First-principles data

1. elementary step *Si2H6 + *F → *SiH3SiH2 + *HF on the Si-terminated (011) surface of IrSi (b < a < c setting): harmonic transition-state theory on RPBE//rev-vdW-DF2 (remark: an adsorbate has partly split; the path may rise further; only an estimate, as no saddle converged) log₁₀(k_−1/s⁻¹), reverse step, per site with θ = 1 for each reacting adsorbate, T = 300 °C 7.3
2. reaction Ru(PhEt)(chd)* + O* → Ru(chd)* + cyclo[C(CH2CH3)CH(O)CHCHCHCH]* on Ru(10-15), PhEt: ethylbenzene, chd: 1,3-cyclohexadiene: harmonic transition-state theory on optB88-vdW//rev-vdW-DF2 (remark: the same calculation in rev-vdW-DF2 missed its lab check on barriers; the saddle is only one stage's, and another may be higher; the barrier may be far too high, as the path may not begin at the reactant's lowest pose; the path may not begin at the reactant's pose; DFT didn't follow the whole path) log₁₀(k_−1/s⁻¹), reverse step, per site with θ = 1 for each reacting adsorbate, T = 300 °C -0.7
3. elementary step cyclo[CH(CH3)CH2CH2CH2CH2]* → cyclo[C(CH3)CH2CH2CH2CH2]* + H* over Si-terminated PtSi(011) (lattice parameters b < a < c): harmonic transition-state theory on RPBE//rev-vdW-DF2 (remark: further bonds break past the saddle) log₁₀(k_−1/s⁻¹), reverse step, per site with θ = 1 for each reacting adsorbate, T = 300 °C -0.3, log10 of the reaction probability per incident gas molecule at 300 °C -14.3
4. the reaction Cu(cod)* → Cu(cyclo[CCH2CH2CHCHCH2CH2CH])* + H* on Al-terminated θ-CuAl2(001), cod: 1,5-cyclooctadiene: harmonic transition-state theory on rev-vdW-DF2 (remark: this method missed its lab check on barriers; the surface itself rearranges) log₁₀(k_−1/s⁻¹), reverse step, per site with θ = 1 for each reacting adsorbate, T = 300 °C 6.4
5. surface decomposition of OSiO* to SiO* + O* on the Si termination of TaSi2(10-12): harmonic transition-state theory on rev-vdW-DF2 (remark: this method missed its lab check on barriers; the surface itself rearranges) log₁₀(k_−1/s⁻¹), reverse step, per site with θ = 1 for each reacting adsorbate, T = 300 °C 5.7
6. H loss from Si2H6* to form SiH3SiH2* and H* on the Si-terminated (111) facet of C54-type TiSi2 already bearing 10.3 Cl adatoms per nm², 1.36 nm² cell: harmonic transition-state theory on optB88-vdW//rev-vdW-DF2 (remark: the same calculation in rev-vdW-DF2 missed its lab check on clean surfaces' barriers; the surface itself rearranges; the layer rearranges into a lower form than its reference; an adsorbed state may be short-lived; the layer rearranges into a higher form than its reference, and a lower one may exist; the layer has a lower arrangement that the search missed; the barrier may be too high, as the path starts above the reactants' lowest state; counts from the reactant's rearranged layer; the top may be too high, as its layer is in a higher form than the reactant's; may include a further rebuilding of the surface) log₁₀(k_−1/s⁻¹), reverse step, per site with θ = 1 for each reacting adsorbate, T = 300 °C -3.4
7. elementary step Mo(PF2)2(PF3)2* + * → Mo(PF2)2(PF3)* + PF3* on Mo(110): harmonic transition-state theory on r2SCAN+rVV10//rev-vdW-DF2 (remark: the same calculation in rev-vdW-DF2 missed its lab check on barriers; a ligand is bound by another atom than usual; only an estimate, as no saddle converged) log₁₀(k_−1/s⁻¹), reverse step, per site with θ = 1 for each reacting adsorbate, T = 300 °C 3.6
8. WO2Cl2* + SiH3* → WO2Cl* + SiH3Cl* on W(110): harmonic transition-state theory on optB88-vdW//rev-vdW-DF2 (remark: the same calculation in rev-vdW-DF2 missed its lab check on barriers) log₁₀(k_−1/s⁻¹), reverse step, per site with θ = 1 for each reacting adsorbate, T = 300 °C 4.5
9. SiI3N(C(CH3)(NCH(CH3)2))(CH(CH3)2)* → iPr-amd* + SiI3* on the Si-terminated NiSi2(111) surface, iPr-amd: N,N'-diisopropylacetamidinate: harmonic transition-state theory on RPBE//rev-vdW-DF2 log₁₀(k_−1/s⁻¹), reverse step, per site with θ = 1 for each reacting adsorbate, T = 300 °C -11.5, log10 of the reaction probability per incident gas molecule at 300 °C -30.2
10. decomposition of O2* to 2 O* on Si-terminated Mo3Si(110): harmonic transition-state theory on optB88-vdW//rev-vdW-DF2 (remark: the same calculation in rev-vdW-DF2 missed its lab check on barriers; a lower minimum than the products' lies just after the saddle; it probably has a faster way to split) log₁₀(k_−1/s⁻¹), reverse step, per site with θ = 1 for each reacting adsorbate, T = 300 °C -19.0
11. elementary step hfac* + NH3* → H(hfac)* + NH2* over Rh(211), Hhfac: hexafluoroacetylacetone (enol), hfac: hexafluoroacetylacetonate: harmonic transition-state theory on optB88-vdW//rev-vdW-DF2 (remark: the same calculation in rev-vdW-DF2 missed its lab check on barriers) log₁₀(k_−1/s⁻¹), reverse step, per site with θ = 1 for each reacting adsorbate, T = 300 °C 3.9
12. reaction AlH(CH3)2Cl* + Ti(CH3)Cl2* → Al(CH3)2Cl* + TiH(CH3)Cl2* on the Al-terminated Al3Ti(110) surface: harmonic transition-state theory on RPBE//rev-vdW-DF2 (remark: an adsorbate has partly split; the program warned about an electronic state; only an estimate, as no saddle converged) log₁₀(k_−1/s⁻¹), reverse step, per site with θ = 1 for each reacting adsorbate, T = 300 °C -1.1
13. surface reaction AlH(CH3)2Cl* + TiCl3* → Ti(CH3)Cl3* + AlH(CH3)Cl* on the Al-terminated γ-TiAl(110) surface: harmonic transition-state theory on RPBE//rev-vdW-DF2 log₁₀(k_−1/s⁻¹), reverse step, per site with θ = 1 for each reacting adsorbate, T = 300 °C 1.2
14. the reaction H2* → 2 H* on Ir(111) precovered with 2.5 (EtCp) per nm², 1.61 nm² cell: harmonic transition-state theory on r2SCAN+rVV10//rev-vdW-DF2 (remark: the same calculation in rev-vdW-DF2 missed its lab check on clean surfaces' barriers; the saddle is mainly another motion than the bond's breaking) log₁₀(k_−1/s⁻¹), reverse step, per site with θ = 1 for each reacting adsorbate, T = 300 °C 2.2, log10 of the reactive sticking coefficient at 300 °C, neglecting site blocking by the layer -3.5
15. CHNH(ads) → HCN(ads) + H(ads) on Si-terminated tetragonal MoSi2(112): harmonic transition-state theory on optB88-vdW//rev-vdW-DF2 (remark: the same calculation in rev-vdW-DF2 missed its lab check on barriers; the surface itself rearranges) log₁₀(k_−1/s⁻¹), reverse step, per site with θ = 1 for each reacting adsorbate, T = 300 °C 0.8
16. the reaction Ru(EtCp)2* → Ru(cyclo[C(CHCH3)CHCHCHCH])(EtCp)* + H* on Al-terminated RuAl(100): harmonic transition-state theory on optB88-vdW//rev-vdW-DF2 (remark: the same calculation in rev-vdW-DF2 missed its lab check on barriers; a bond is so stretched that an adsorbate may be little more than its pieces) log₁₀(k_−1/s⁻¹), reverse step, per site with θ = 1 for each reacting adsorbate, T = 300 °C -7.9